Simulation summary

KCaHgSb (P-43m), lattice parameters set to KBaHgSb values / DD-r2SCANH / computed E_gap: 1.5 eV
In2S3 (Cc), -3% [010] uniaxial strain / CAM-B3LYP / computed E_gap: 5.4 eV [experiment: unstrained In2S3 (I41/amd): band gap 2.1 eV]
Hf2GaN (R3m), lattice parameters set to Hf2AlN values / HSE06 / computed E_gap: 0.0 eV
C6H6S6 (P21/c) / r2SCANh / computed E_gap: 3.2 eV
VCrFe4Pt18 (I4/mmm), -1.6% biaxial strain parallel to (001) / PBEsol (remark: not the ground state) / computed E_gap: 0.0 eV
C4S6 (P21/c), -1% biaxial strain parallel to (010) / LDA / computed E_gap: 1.7 eV
Ba2SrGaO (P4/mmm) / PBEsol / computed E_gap: 0.0 eV
Cu2CdSiTe4 (Aem2) / r²SCAN / computed E_gap: 0.5 eV